Simulation summary

* the reaction Cu(Me-amd)* + H* → Cu* + HMe-amd* on Al-terminated θ-CuAl2(001) precovered with 16.4 H per nm², 1.46 nm² cell, HMe-amd: N,N'-dimethylacetamidine, Me-amd: N,N'-dimethylacetamidinate: rev-vdW-DF2 (remark: this method missed its lab check on clean surfaces' barriers; the surface itself rearranges; the layer rearranges into a higher form than its reference, and a lower one may exist; an adsorbed state may be short-lived; it may split as it lands; the barrier may be too high, as the path starts above the reactants' lowest state; the search may have missed a lower arrangement of the layer; may include a further rebuilding of the surface; a lower path, on which other bonds change too, may exist; the barrier may be too low, as DFT didn't follow the whole path; DFT didn't follow the whole path) activation barrier with respect to the separately adsorbed reactants 2.47 eV